Q: What does r²SCAN give for C36 MgNi₂ in P6₃/mmc?
A: The interband ε2 (0.5 eV) is 126, the interband ε2 (0.75 eV) is 63, the interband ε2 (1 eV) is 40, the interband ε2 (1.25 eV) is 33, the interband ε2 (1.5 eV) is 26 and the interband ε2 (2 eV) is 17.